At the r2SCAN level, intermetallic Y₁₂Ni₅Bi in Immm shows a ρλ product along the least favorable axis of 40.9 ×10⁻¹⁶ Ω m² and a spin polarization of the current of 5 %.

According to r2SCAN+rVV10, the barium zinc antimonide Ba₃Zn₂Sb₄ in C2/m has a ρλ product along the least favorable axis of 191 ×10⁻¹⁶ Ω m².

According to r2SCAN, Mo4Rh3Pt2 in C2/m has a ρλ product along the least favorable axis of 12.9 ×10⁻¹⁶ Ω m².

At the r2SCAN level, ordered Mg₀.₅Zn₀.₅ in Cmmm shows a ρλ product along the least favorable axis of 10.8 ×10⁻¹⁶ Ω m².

According to r2SCAN, NiRuAl2 in P4/mmm has a ρλ product along the least favorable axis of 18.7 ×10⁻¹⁶ Ω m².

At the r2SCAN level, ordered CaPt₂Sn₀.₅Ge₁.₅ in P-4m2 shows a ρλ product along the least favorable axis of 45.2 ×10⁻¹⁶ Ω m².

At the r2SCAN level, the lanthanum gold silicide LaAuSi in P6₃/mmc shows a ρλ product along the least favorable axis of 72.7 ×10⁻¹⁶ Ω m².

At the r2SCAN level, intermetallic Ta₄Nb₅W in P4/mmm shows a ρλ product along the least favorable axis of 7.59 ×10⁻¹⁶ Ω m².

At the r2SCAN level, Sr2ZnAl2 in Immm shows a ρλ product along the least favorable axis of 51.1 ×10⁻¹⁶ Ω m².

According to r2SCAN, intermetallic MgZnGa in Amm2 has a ρλ product along the least favorable axis of 12.4 ×10⁻¹⁶ Ω m².

According to r2SCAN+rVV10, the yttrium bismuth selenide Y₅BiSe₅ in C2/m has a ρλ product along the least favorable axis of 33.5 ×10⁻¹⁶ Ω m².

According to r2SCAN, intermetallic Sc₈Ga₂Al in Immm has a ρλ product along the least favorable axis of 74.4 ×10⁻¹⁶ Ω m².